| Compound | Symmetry | Case | Theory | Remark | Result |
|---|---|---|---|---|---|
| anduoite (ruthenium diarsenide) | - | (101) surface, As-terminated, with Ru beneath, from the bulk band edges | hybrid DFT (HSE06) | - | ionization potential 5.09 eV |
| 4H-silicon carbide | - | Ni_i diffusion, charge state 0 | hybrid DFT (HSE06) | this method missed its lab check | energy barrier for diffusion within the (0 0 1) plane 1.76 eV |
| PbVI4 | C2/m, #12 | - | r2SCAN+U+rVV10 | - | exfoliation energy 11.5 meV/Å^2; exfoliation energy 63 meV atom⁻¹; exfoliation energy for a more favorable stacking order 12.1 meV/Å^2 |
| Rh2O3(II)-type gallium oxide | - | H_i defect, in the growth environment that most promotes this defect | r2SCAN with HSE06 band edges | - | formation energy with the Fermi level at midgap 0.73 eV |
| Li6Ho(BO3)3 | P21/c, #14 | Be_B defect, Wyckoff position 4e at (0.41, 0.64, 0.34) | r2SCAN with HSE06 band edges | - | PL band width W(300 K) for electron capture by the 0 state 0.85 eV |
| Ca2GeB2O7 | P-421m | (201) surface, ending in O over O, O and B, from the bulk band edges | DFT (r2SCAN) | - | conduction band minimum below the vacuum level 1.51 eV |
| bismuth telluroiodide | P21/m, #11 | N_Te defect | r2SCAN+rVV10 with HSE06 band edges | further charges may be stable | number of unpaired electrons in the 0 charge state 1; number of unpaired electrons in the -1 charge state 0.00 |
| ordered ZnSe0.5S0.5(112) | P-4m2, #115 | Zn2SeS-terminated, with Zn2SeS beneath, from the bulk band edges | DFT (r2SCAN) | - | ionization potential 6.08 eV |
| SrZnPF | P4/nmm, #129 | O_F defect | hybrid DFT (HSE06) | - | (0/−1) acceptor level above the valence band 0.05 eV; (0/−1) acceptor level below the conduction band 1.66 eV |
| orthorhombic yttrium cobaltite | - | vanadium on the Co site, assuming phase equilibrium with the bulk decomposition products | r2SCAN with HSE06 band edges | - | defect formation energy at the valence band maximum (q = +2) -2.44 eV; defect formation energy at the valence band maximum (q = +1) -0.77 eV; defect formation energy at the valence band maximum (q = 0) 1.53 eV; defect formation energy at the valence band maximum (q = -1) 4.14 eV |
| Na2Ca3B5O8(SO4)2(OH)2Cl | C2/c | Mg on Na's site | r2SCAN with HSE06 band edges | - | (+1/0) donor level above the valence band 6.42 eV; (+1/0) donor level below the conduction band 1.09 eV; (0/−1) acceptor level above the valence band 6.77 eV; (0/−1) acceptor level below the conduction band 0.74 eV |
| Ti5Si3C(10-11) | P63/mcm, #193 | terminated by a half layer of Ti2C, with TiSi beneath | DFT (r2SCAN) | - | Δz of surface Ti (positive away from the slab center) -0.19 angstrom; Δz of surface C (positive away from the slab center) 0.08 angstrom |